Simulation summary

When He_i in Ti8ON3 (C2/m) is calculated with r2SCAN meta-GGA (remark: in a cell of 12 atoms), the binding energy for single-He insertion is -2.49 eV and the lattice volume expansion due to a single helium interstitial is 3.7 Å³.
When a (110)-oriented surface of MgGa2GeN4 (I-42m) is calculated with r2SCAN+rVV10, the semilocal electron affinity χ = E_vac − EC is 3.44 eV and the semilocal ionisation potential IP = E_vac − EV is 6.06 eV.
We ran r2SCAN meta-GGA on TlGd7Mo12O48 (Cm) and found that its calculated band-gap energy is 3.02 eV.
We ran the study of a defect (r2SCAN+rVV10, against HSE06's band edges, with one trapped carrier's self-interaction removed) on C on As's site in Ca3GaAs3 (Pnma) and found that its E_f(defect) at EF = (EV + EC)/2 for the most favorable chemical potentials is 2.69 eV.